Within B3LYP-D4/C-PCM with no outer waters, aqueous [Cd(C2H3O2)2(H2O)3] (distorted octahedral, singlet, ligand bound by 3 carboxyl O; ligand, in any protonation state: acetate) is found to have a shortest bond length from Cd to the ligand's carboxyl O of 2.250 Å, a longest bond length from Cd to the ligand's carboxyl O of 2.364 Å, a shortest bond length from Cd to water of 2.372 Å and a longest bond length from Cd to water of 2.418 Å.